{"formula": "monoclinic Cu3In2GaTe6", "sg": "Cm", "xc": "HSE06", "N(E) within ~0.4 eV of EF [states/eV per atom]": 0.058, "energy of mixing ΔE_mix (reference states: CuGaTe2 and CuInTe2, both in space group R3m) [meV/atom]": -0.543}